* GaAg2Ca3 (P4/mmm, No. 123), La-for-Ca substitution (La_Ca) (next to 8 Ag), 16.7% La: DFT (LDA) density of states within about 0.4 eV of the Fermi level 0.622 states/eV per atom
* IrV11 (C2/m, No. 12), neutral vanadium vacancy (Vac_V) (site 4 of 5), 24-atom cell: HISS+SOC density of states within about 0.4 eV of the Fermi level 0.785 states/eV per atom